Crystal	Space group	Case	Functional	Remark	Result
Zn2PBr	I-42d	uniaxial strain ε = -1% along [001]	r2SCAN meta-GGA	-	lattice constant a 5.730 Å; cell parameter along the c axis 11.39 Å; crystallographic density Dx 4.290 g/cm3; mean NN distance 2.385 Å; shortest P nearest-neighbour distance 2.272 Å; longest P bond length in the first coordination shell 2.272 Å
Ni2CoPt6Mg3	C2/m	-	AM05	doubtful	net spin moment 0.28 μ_B/atom
Rb3SbSe4	I-43m	-	HSE06 hybrid DFT	-	calculated lowest direct bandgap 2.760 eV
AlIn2P2Sb	P3m1	-	r²SCAN+SOC	-	formation energy -0.30 eV per atom
FrTl2NbS4	I-42m	+0.8% uniaxial strain along [110]	r²SCANh	-	calculated lowest direct bandgap 3.420 eV
Mg2Sr3BaSb4	Cm	-	r2SCAN meta-GGA	-	formation energy -1.12 eV per atom
Zn2In	R-3m	-	r²SCAN+SOC	-	average DOS within approximately ±0.2 eV of the Fermi level 0.343 states/eV per atom; ⟨vF⟩ 11.93 10⁵ m/s
AtCl3	Cmc21	-	LDA (VWN)	-	calculated lowest direct bandgap 1.023 eV
Cu2Sn3Al	Fmm2	uniaxial strain ∥ [010]: -3.6%, transverse dimensions constant	DFT (PBEsol)	without LO-TO splitting	maximum zone-center phonon frequency (no LO-TO splitting) 215 cm^-1
Li2IBr	I-42d	-	vdW-DF-cx	-	bulk modulus B0 17 GPa
PbAu3Sr2	R-3m	-	PET-OMat-S (machine-learned potential)	-	formation energy -0.54 eV per atom
zircon-type VGdO4	-	-	r2SCAN meta-GGA	-	softest optical mode frequency at q = 0 (negative if unstable) 88.37 cm^-1
SnRuLu	P4/nmm	-	DFT (PBEsol)	-	calculated E_gap 0.00 eV
TlLi3	Fm-3m	under an applied pressure of 1.5 GPa	PET-OMAD-S (machine-learned potential)	without LO-TO splitting	maximum zone-center phonon frequency (no LO-TO splitting) 365 cm^-1
AlRhMo6	Pm-3	-	HSE12s	doubtful: the average over energy may be far from the value at the Fermi level itself, and can even change the other way	average DOS within approximately ±0.2 eV of the Fermi level 0.620 states/eV per atom
KLi2F3	Immm	+0.8% biaxial strain in the (010) plane	evGW0@PBEsol	-	calculated E_gap 11.69 eV